Computed values

Formula & Space group & Method & Calculated electronic band gap [eV] \\
\hline
CuMgVO$_4$ & Cmcm & r2SCAN0 & 3.73 \\
AgPd$_3$S$_4$ & No. 223 & DFT-HSE06 & 0.00 \\
Ba$_{10}$Bi$_7$Nb$_3$O$_{30}$ & No. 2 & DFT-HSE06 & 1.59 \\
Ca$_3$O$_9$W$_2$ & No. 167 & DFT-HSE06 & 4.25 \\